Q: What does r2SCAN ΔSCF on r2SCAN+rVV10 geometries give for a surface Co atom (bonded to H and 7 Si; 0.5 Å below the adsorbate-free surface's top heavy atom) beside adsorbed atomic H on adsorbate-free (111) surface of CoSi2 with Si/Co/Si as its top three atomic layers (adsorbate coverage of 0.91 per nm²) (remark: its lab check passed, but had no case like this; its calibration, in a metal, may not carry over)?
A: The cobalt 2p3/2 electron binding energy below the Fermi level after calibration against a single experimental peak is 778.41 eV.

Task: estimate the r2SCAN ΔSCF on r2SCAN+rVV10 geometries result for a surface Co atom (bonded to 9 Co, and to F and Mo of the adsorbate; level with the adsorbate-free surface's top heavy atom) beside reacted MoF6 (split into F5Mo (on Co) and F (on Co)) on bare Co(0001) (coverage 1.19 per nm²) (remark: its lab check passed, but had no case like this; its calibration, in a metal, may not carry over; other products may be lower; about the mean of a spin-split line).
Answer: cobalt 2p3/2 electron binding energy below the Fermi level after calibration against a single experimental peak 778.33 eV